{"compound": "reaction Cu(dmap)2(g) → Cu(s) + Hdmap(g) + CH3N(CH3)CH2C(CH3)O(g)", "system": "Hdmap: 1-dimethylamino-2-propanol, dmap: 1-dimethylamino-2-propoxide", "method": "optB88-vdW//rev-vdW-DF2", "remark": "this method missed its lab check, putting depositions too far uphill", "electronic contribution to the reaction energy [eV]": -0.47, "Gibbs reaction energy at 200 °C, all gases at 1 bar each [eV]": -1.58, "Gibbs reaction energy at 300 °C, all gases at 1 bar each [eV]": -1.80, "Gibbs reaction energy at 400 °C, all gases at 1 bar each [eV]": -2.01}
{"compound": "reaction Ir(EtCp)(cod)* → Ir(cyclo[C(CHCH3)CHCHCHCH])(cod)* + H* on Ir(111)", "system": "cod: 1,5-cyclooctadiene", "method": "harmonic transition-state theory on optB88-vdW//rev-vdW-DF2", "remark": "the same calculation in rev-vdW-DF2 missed its lab check on barriers; an adsorbate's ring lies on the surface, and has nearly left its metal", "log10 of the reverse reaction rate per site in s⁻¹ at unit coverages and 300 °C": -14.8}
{"compound": "α-cristobalite SiO2(101) with 4.9 single silanols per nm²", "system": "etch step (*NH)SiF2(CH3) + HF(g) → *NH2 + SiF3(CH3)(g) (HF breaking the last Si-N back bond), 1.63 nm² cell", "method": "r2SCAN+rVV10", "highest occupied orbital energy of the initial slab on the absolute vacuum scale [eV]": -7.23, "slab LUMO energy vs. vacuum before the reaction step [eV]": -1.21, "E_HOMO of the reacted slab (E_vac = 0, any gas product removed) [eV]": -6.67, "lowest unoccupied energy level of the slab relative to vacuum after the reaction step and removal of any gaseous product [eV]": -1.34}
{"compound": "SiCl2I2* → SiClI2* + Cl* on Co/Si-terminated CoSi2(110)", "method": "harmonic transition-state theory on optB88-vdW//rev-vdW-DF2", "remark": "the same calculation in rev-vdW-DF2 missed its lab check on barriers", "log10 k_f(200 °C) in s⁻¹": 7.7, "log10 k_f(300 °C) in s⁻¹": 8.8, "log10 k_f(400 °C) in s⁻¹": 9.5, "log10 of the reverse reaction rate per site in s⁻¹ at unit coverages and 300 °C": -0.5, "log10 of the reaction probability per gas-surface collision at 300 °C": -0.1}
{"compound": "Si DB (N_3 back-bonds) with added Cl, Si3N4 on polar Al0.25Ga0.75N, near-interface", "system": "5.1 Å into the amorphous Si3N4 from interface 2, the N face, (000-1), of Al0.25Ga0.75N against Si3N4", "method": "r²SCAN", "remark": "one site in one model; the site was built around H, so may be tight; a lower structure may be missing; not checked against measurements", "detachment energy of chlorine as a free atom, with the charge state staying at 0 [eV]": 3.73, "energy gain upon attaching an isolated chlorine atom with the electron chemical potential at the VBM of Al0.25Ga0.75N [eV]": 2.51, "binding energy relative to an isolated Cl atom with the Fermi level at midgap of Al0.25Ga0.75N (positive = bound) [eV]": 3.73, "binding energy with respect to free atomic chlorine for a Fermi level at the Al0.25Ga0.75N conduction-band edge (positive means favourable) [eV]": 3.48}
{"compound": "individual Ni adatom at the Ru(0001) B-step with triangular microfacets", "method": "transition-state theory on PBEsol", "remark": "the same calculation in r2SCAN+rVV10 missed its lab check on barriers", "rate constant k(25 °C) per path for terrace hops [s⁻¹]": 2.6e+07, "rate constant k(100 °C) per path for terrace hops [s⁻¹]": 2.7e+08, "rate constant k(250 °C) per path for terrace hops [s⁻¹]": 4.1e+09, "rate constant k(400 °C) per path for terrace hops [s⁻¹]": 1.8e+10}
{"compound": "gaseous CoCl2(AsH3)", "system": "name: (arsine)dichlorocobalt", "method": "G0W0@ωB97X-D3(BJ)//ωB97X-D3(BJ)", "remark": "not checked against measurements", "binding energy of occupied level 1 counted down from the HOMO, degenerate levels counted once [eV]": 10.0, "binding energy of occupied level 2 counted down from the HOMO, degenerate levels counted once [eV]": 10.0, "binding energy of occupied level 3 counted down from the HOMO, degenerate levels counted once [eV]": 10.6, "binding energy of occupied level 4 counted down from the HOMO, degenerate levels counted once [eV]": 10.6, "binding energy of occupied level 5 counted down from the HOMO, degenerate levels counted once [eV]": 10.7, "binding energy of occupied level 6 counted down from the HOMO, degenerate levels counted once [eV]": 11.1}
{"compound": "H transfer to the surface (SiH4* → SiH3* + H*) on the Si-terminated (112) slab of tetragonal WSi2 with a preadsorbed Br layer of 6.4 atoms nm⁻²", "system": "1.24 nm² cell", "method": "rev-vdW-DF2", "remark": "the layer has a lower arrangement that the search missed; the surface itself rearranges", "d_TS(Si-H), breaking bond [Å]": 1.57, "TS imaginary mode frequency with a frozen slab (absolute value) [cm⁻¹]": 34, "Q_ads^TS (Bader, net) [e]": 0.01, "zero-point energy correction to the forward activation energy [eV]": -0.01}
{"compound": "an adlayer of Me-amd on Al/Ru-terminated RuAl(110)", "system": "1.01 nm² cell, Me-amd: N,N'-dimethylacetamidinate", "method": "r2SCAN+rVV10//rev-vdW-DF2", "remark": "not checked against measurements; the slab's lower magnetic state isn't used", "mean formation energy per adsorbate at 1.0 per nm², referenced to CH4(g), NH3(g) and H2(g) [eV]": 3.30, "mean formation energy per adsorbate at 2.0 per nm², referenced to CH4(g), NH3(g) and H2(g) [eV]": 3.25, "mean formation energy per adsorbate at 3.0 per nm², referenced to CH4(g), NH3(g) and H2(g) [eV]": 3.40, "mean formation energy per adsorbate at 3.9 per nm², referenced to CH4(g), NH3(g) and H2(g) [eV]": 3.66}
{"compound": "SiBr4 + SiH2I2 → SiBr3I + SiH2BrI (gas-phase ligand exchange)", "method": "ωB97M-V//ωB97X-D3(BJ)", "κ_Eck at 100 °C for the highest-lying TS": 1, "κ_Eck at 200 °C for the highest-lying TS": 1, "κ_Eck at 300 °C for the highest-lying TS": 1, "κ_Eck at 400 °C for the highest-lying TS": 1}
{"compound": "Ti5Si3 (pentatitanium trisilicide)", "space_group": "P6_3/mcm, No. 193", "system": "hafnium diffusion via vacancies, on Ti's site, paired with a vacancy of Ti, rich limits set by the pure elements or spontaneous vacancies, ignoring other compounds", "method": "r²SCAN", "remark": "this method missed its lab check; a structure wasn't relaxed in its final electronic state; diffusion in real samples may be far faster", "E_a for diffusion, equilibrium c_v, Ti-rich [eV]": 5.77, "E_a for diffusion, equilibrium c_v, Si-rich [eV]": 4.47}
{"compound": "amorphous indium-zinc oxide (1:3 In:Zn)", "system": "O atom (bonded to 3 In and 1 Zn; 3.97 Å from the defect) at an O vacancy holding one H (charge -1; as H on metal; the missing O was bonded to 2 In and 1 Zn; nearest metals Zn at 1.9 Å, In at 2.1 Å, In at 2.2 Å, Zn at 2.6 Å and Zn at 2.9 Å)", "method": "r²SCAN", "remark": "not checked against measurements; a learned potential made the glass; it may ionize in a larger cell; metals trap two of the electrons, and in HSE06 such forms are almost never as stable as charge +1; without the cell's charged background, about 0.2 eV higher per unit of positive charge; with the core hole its sign may differ", "initial-state O 1s core-level shift (CLS) from the mean O binding energy in the defect-free film [eV]": -0.13, "ΔE_B(O 1s, initial state) with respect to the same site in the defect-free cell [eV]": -0.03}
{"compound": "1T-hafnium disulphide", "system": "Ni(Hf) center, in the growth that favours it most, with chemical potentials relative to the elements of -0.71 eV for Ni and -4.71 eV for Hf", "method": "r2SCAN+rVV10 with HSE06 band edges", "remark": "not checked against measurements", "ΔE_f(q = +2) with the Fermi energy at the VBM [eV]": 2.00, "ΔE_f(q = +1) with the Fermi energy at the VBM [eV]": 2.15, "ΔE_f(q = 0) with the Fermi energy at the VBM [eV]": 1.68, "ΔE_f(q = -1) with the Fermi energy at the VBM [eV]": 2.47, "ΔE_f(q = -2) with the Fermi energy at the VBM [eV]": 3.40, "defect formation energy at mid-gap [eV]": 1.54}
{"compound": "reactant complex of the gas-phase ligand exchange MoH2(EtCp)2 + AlCl3 → MoH(EtCp)2Cl + AlHCl2", "system": "singlet", "method": "r2SCAN-D4//ωB97X-D3(BJ)", "remark": "not checked against measurements", "enthalpy relative to the separated reactants at 298 K [kJ mol⁻¹]": -139.7}
{"compound": "amorphous multicomponent oxide with In, Ga and Zn cations in a mole ratio of 5:1:3", "system": "H atom (of a hydroxyl; nearest O at 0.986 and 1.72 Å; its O has In at 2.25 Å (which has 3 O), In at 2.27 Å (6 O), In at 2.34 Å (6 O)) at interstitial H (charge -1; as a hydroxyl; nearest metals In at 2.3 Å, Zn at 2.5 Å, In at 2.5 Å, In at 2.7 Å and Zn at 3.0 Å)", "method": "LAK on r2SCAN geometries", "remark": "such values missed their lab check, which had only other elements; a learned potential made the glass; metals trap two of the electrons, and in HSE06 such forms are almost never as stable as charge +1; includes a lasting rearrangement of the glass", "quadrupolar coupling C_Q(²H) [MHz]": 0.229, "quadrupole asymmetry parameter η": 0.05}
{"compound": "Y substituting for Ti at the head-to-tail 90° (101) domain wall in tetragonal PbTiO3", "system": "charge -1, defect at (0.5, 0.5, 0.5) of the non-polar parent's cell, one defect per 89 Å² of wall", "method": "r2SCAN on r2SCAN+rVV10 geometries", "remark": "not checked against measurements; the periodic cell distorts the wall's potential step; uncorrected for its images' field, which can attract the wall", "binding energy between defect and domain wall, E_b > 0 for attraction [eV]": 0.133, "energy difference between the two domains (absolute value) [eV]": 0.001}
{"compound": "a-InGaZnO4 obtained at a quenching rate of 3 K ps⁻¹", "system": "O atom (of a hydroxyl; neighbours Ga at 1.88 Å (which has 4 O), In at 2.18 Å (6 O); H at 0.997 Å; 1.0 Å from the defect) at interstitial H (charge +1; as a hydroxyl; nearest metals Ga at 2.3 Å, In at 2.5 Å, In at 2.8 Å, In at 3.1 Å and Zn at 3.2 Å), 1 eV broadening, energy scale calibrated to ZnO's measured peak", "method": "LAK with a full core hole on r2SCAN geometries", "remark": "not checked against measurements; a learned potential made the glass", "O K-edge XANES peak height (absolute cross section, peak 1 of 3) [Mb]": 0.68, "O K-edge XANES peak height (absolute cross section, 2nd of 3 peaks) [Mb]": 1.44, "O K-edge NEXAFS cross section at the 3rd of 3 maxima [Mb]": 0.33}
{"compound": "diffusion of the Si self-interstitial along the coincidence interface of C54 TiSi2(001) with N-terminated TiN(111)", "system": "matched at 7:19 surface cells, rotated by 4.2°, TiN strained by -3.1% and -3.6%, with a the shortest axis and c the longest", "method": "RPBE", "remark": "the same calculation in r2SCAN missed its lab check; an idealized interface", "migration energy barrier in the [110] direction [eV]": 1.01, "activation energy for in-plane migration normal to [110] [eV]": 1.01, "excess migration barrier over bulk for the easiest direction [eV]": 0.92, "migration barrier in the easiest direction minus the bulk's, plus the segregation energy [eV]": -1.05}
{"compound": "B3 aluminium arsenide", "system": "Re(Al) center", "method": "HSE06", "remark": "a charge may not be stable", "highest stable charge q [e]": 2, "lowest value of q among the stable charge states [e]": -1}
{"compound": "the reaction Ti(N(CH3)2)2Cl2* → Ti(N(CH3)2)Cl2* + N(CH3)2* on Si-terminated C54-TiSi2(111) precovered with 8.8 Cl per nm²", "system": "1.36 nm² cell", "method": "r2SCAN+rVV10//rev-vdW-DF2", "remark": "the same calculation in rev-vdW-DF2 missed its lab check on clean surfaces' barriers; the surface itself rearranges; the layer rearranges into a lower form than its reference; counts from the reactant's rearranged layer; the top may be too high, as its layer is in a higher form than the reactant's; the search may have missed a lower arrangement of the layer; may include a further rebuilding of the surface; DFT didn't follow the whole path", "forward barrier E_a,fwd, referenced to the adsorbed reactant [eV]": 4.12}
{"compound": "OH adsorbed on GaN(10-10), with one OH on each top Ga and one H on each top N", "system": "coverage 1.01 per nm², reacted: OH2 (with H from the surface, unbound)", "method": "HSE06-D3//r2SCAN+rVV10", "remark": "not checked against measurements; other products may be lower", "E_ads for reactive adsorption from the gas phase (negative if exothermic) [eV]": -0.91}
{"compound": "GaAs (gallium(III) arsenide)", "space_group": "F-43m, No. 216", "system": "Ge dopant on the As sublattice at the Ga-core Lomer dislocation (pure edge), Burgers vector 1/2⟨110⟩, line along ⟨110⟩, glide plane (001), core structure: 5/7 ring, one defect per 16.0 Å of line", "method": "HSE06 on r2SCAN geometries", "remark": "not checked against measurements; the crystal between the cell's cores is strongly sheared", "most stable charge state at the dislocation core with the Fermi level 47% of the way up the gap [e]": -1, "equilibrium charge state q in the bulk for E_F = E_VBM + 47% of E_g [e]": -1}
{"compound": "Nb3Al", "space_group": "Pm-3n", "system": "free-standing 0.98 nm thick (100) film, 7 atomic layers, both faces Al/Nb-terminated, 300 K, current along the more conductive in-plane <100> axis", "method": "PBEsol + non-self-consistent spin-orbit coupling on rescaled r2SCAN geometries", "remark": "not checked against measurements; functionals differ widely on its moments", "width-normalized ballistic conductance at ΔE_F = -0.2 eV [G₀/nm]": 5.41, "width-normalized ballistic conductance at ΔE_F = -0.1 eV [G₀/nm]": 5.94, "width-normalized ballistic conductance at ΔE_F = +0.1 eV [G₀/nm]": 4.79, "width-normalized ballistic conductance at ΔE_F = +0.2 eV [G₀/nm]": 4.85}
{"compound": "RhSi (rhodium monosilicide)", "space_group": "Pnma, No. 62", "system": "Hf(Rh) center", "method": "RPBE on r2SCAN geometries", "remark": "not checked against measurements; may not be converged with the cell's size", "Hf impurity formation energy, referenced to bulk Hf and bulk Rh [eV]": 1.46}